We ran r²SCAN+rVV10 on the M'-GdTaO₄ (001)/orthorhombic BaTiO₃ (010) interface and found that its work per unit area to separate the interface into two free surfaces is 1.70 J/m², its shortest nearest-neighbour distance across the interface is 2.11 Å and its interface dipole potential step ΔV is 0.860 eV.